{"compound": "fully strained Si0.5Ge0.5 on Si(001)", "system": "Ge atom (bonded to 3 Si at 2.40 to 2.47 Å; 2.1 Å from the defect's centre; 2.0 Å into the Si0.5Ge0.5 from the interface) at a Si vacancy (charge -1; spin moment 1 μB; 0.7 Å into the Si0.5Ge0.5 from the interface) in a stack", "method": "r2SCAN ΔSCF on HSE06 geometries", "remark": "atoms' shifts narrowly missed their lab check; one small model of the interface; the mean of any spin-split line; includes a move of the unpaired electrons, which photoemission may not show", "Ge 2p core-level shift (CLS) referenced to the same atom in the defect-free cell [eV]": -0.86}
{"compound": "SiO2/Si0.75Ge0.25(001) strained to Si", "system": "Ge atom (bonded to 3 Si at 2.39 to 2.72 Å and 1 Ge at 2.43 Å; 2.1 Å from the defect's centre; 7.7 Å into the Si0.75Ge0.25 from the other interface) at a Si vacancy (charge -2; 8.9 Å into the Si0.75Ge0.25 from the interface) in a stack", "method": "r2SCAN ΔSCF on HSE06 geometries", "remark": "atoms' shifts narrowly missed their lab check; one small model of the interface; the alloy is an ordered stand-in", "Ge 2p core-level shift (CLS) referenced to the same atom in the defect-free cell [eV]": -0.96}
{"compound": "germanium", "system": "substitutional sulfur paired with substitutional sulfur, at the measured lattice, charge +2, atom: Ge with 1 S at 2.39 Å and 3 Ge at 2.43 to 2.47 Å, 2.4 Å from the defect", "method": "HSE06 ΔSCF on r2SCAN geometries", "remark": "such values missed their lab check; one k-point can split like atoms by about 0.3 eV", "Ge 2p core-level binding energy shift from the defect-free crystal [eV]": 0.98}
{"compound": "GeO2 on Ge(001)", "system": "Ge atom (bonded to 3 O at 1.86 to 1.92 Å; 0.0 Å from the defect's centre; 3.4 Å into the amorphous GeO2 from the interface) at a Ge dangling bond (backed by three O) (charge -1; 3.4 Å into the amorphous GeO2 from the interface) in a stack", "method": "r2SCAN ΔSCF on HSE06 geometries", "remark": "atoms' shifts narrowly missed their lab check; one small model of the interface", "Ge 2p core-level shift (CLS) referenced to the same atom in the defect-free cell [eV]": -2.36}
{"compound": "bixbyite indium oxide", "space_group": "Ia-3", "system": "germanium atom occupying an indium lattice site paired with a magnesium atom occupying an indium lattice site, charge 0, on the In site with 6 O at 2.18 Å and the In site with 6 O at 2.13 to 2.23 Å, atom: Ge with 6 O at 1.91 to 2.00 Å, part of the defect", "method": "r2SCAN ΔSCF", "remark": "such values missed their lab check", "Ge 2p binding energy minus that of germanium substituting for indium in charge state +1 [eV]": -0.46, "Ge 2p BE shift due to initial-state effects, relative to the Ge-on-In defect at q = +1 [eV]": -0.47, "core-hole screening contribution to the Ge 2p binding-energy shift with respect to substitutional Ge_In with charge +1 [eV]": 0.01}
{"compound": "Ge(001)–Al2O3 interface", "system": "Ge atom (bonded to 1 O at 1.86 Å, 1 F at 2.02 Å and 3 Ge at 2.49 to 2.69 Å; bonded to the added F; 0.2 Å into the Ge from the interface) at a Ge dangling bond (backed by three Ge) with added F (charge 0; 0.1 Å into the amorphous Al2O3 from the interface) in a stack", "method": "r2SCAN ΔSCF on HSE06 geometries", "remark": "atoms' shifts narrowly missed their lab check; one small model of the interface; includes a wider rearrangement of the stack", "Ge 2p core-level shift relative to the mean binding energy inside defect-free Ge [eV]": 0.72}
{"compound": "cubic yttrium oxide", "system": "germanium atom occupying an yttrium lattice site paired with interstitial oxygen, charge +1, on the Y site with 6 O at 2.25 to 2.33 Å, atom: Ge with 5 O at 1.82 to 1.99 Å, part of the defect", "method": "HSE06 ΔSCF on r2SCAN geometries", "remark": "such values missed their lab check", "Ge 2p binding energy minus that of germanium substituting for yttrium in charge state +1 [eV]": 0.08}
{"compound": "baddeleyite (zirconia)", "system": "germanium atom occupying a zirconium lattice site paired with a strontium atom occupying a zirconium lattice site, charge -2, atom: Ge with 6 O at 1.81 to 2.07 Å, part of the defect", "method": "r2SCAN ΔSCF", "remark": "such values missed their lab check", "Ge 2p binding energy minus that of germanium substituting for zirconium in charge state 0 [eV]": -0.44, "Ge 2p BE shift due to initial-state effects, relative to the Ge-on-Zr defect at q = 0 [eV]": -0.46, "core-hole screening contribution to the Ge 2p binding-energy shift with respect to substitutional Ge_Zr with charge 0 [eV]": 0.02}
{"compound": "α-quartz germanium dioxide", "space_group": "P3_121", "system": "oxygen monovacancy paired with a hydrogen interstitial defect, charge -1, atom: Ge with 3 O at 1.78 to 1.80 Å and 1 Ge at 2.51 Å, 1.5 Å from the defect", "method": "r2SCAN ΔSCF", "remark": "such values missed their lab check", "Ge 2p core-level binding energy shift from the defect-free crystal [eV]": -1.30, "Ge 2p BE shift due to initial-state effects, relative to the perfect lattice [eV]": -0.81, "core-hole screening component of the germanium 2p XPS chemical shift vs. the defect-free crystal [eV]": -0.49}
{"compound": "aluminum nitride", "system": "boron atom occupying an aluminum lattice site paired with a germanium atom occupying an aluminum lattice site, charge -1, atom: Ge with 3 N at 2.00 to 2.05 Å, part of the defect", "method": "PBEsol ΔSCF on r2SCAN geometries", "remark": "such values missed their lab check", "Ge 2p binding energy minus that of germanium substituting for aluminum in charge state +1 [eV]": -2.47}
{"compound": "zinc-blende Si0.5Ge0.5", "space_group": "F-43m", "system": "gallium atom occupying a silicon lattice site paired with an oxygen interstitial defect, an ordered alloy, charge -1, atom: Ge with 1 O at 1.82 Å, 2 Si at 2.36 to 2.37 Å and 1 Ga at 2.39 Å, 1.8 Å from the defect", "method": "r2SCAN ΔSCF", "remark": "such values missed their lab check; one k-point can split like atoms by about 0.3 eV; it made Ge-O's shifts about four times too small", "Ge 2p core-level binding energy shift from the defect-free crystal [eV]": -0.28}
{"compound": "hexagonal lanthanum oxide", "space_group": "P-3m1", "system": "germanium atom occupying a lanthanum lattice site paired with a germanium atom occupying a lanthanum lattice site, charge -2, on the O site with 4 La at 2.37 to 2.45 Å, atom: Ge with 3 O at 1.93 to 1.95 Å, part of the defect", "method": "r2SCAN ΔSCF", "remark": "such values missed their lab check", "Ge 2p binding energy minus that of germanium substituting for lanthanum in charge state +1 [eV]": -1.35, "Ge 2p BE shift due to initial-state effects, relative to the Ge-on-La defect at q = +1 [eV]": -1.16, "core-hole screening contribution to the Ge 2p binding-energy shift with respect to substitutional Ge_La with charge +1 [eV]": -0.19}